First-principles data

We ran HSE06@PBE on sphalerite (ZnS) and found that its computed electronic band gap is 3.40 eV. In experiments on it, the band gap is 3.6 eV (β, 0 K).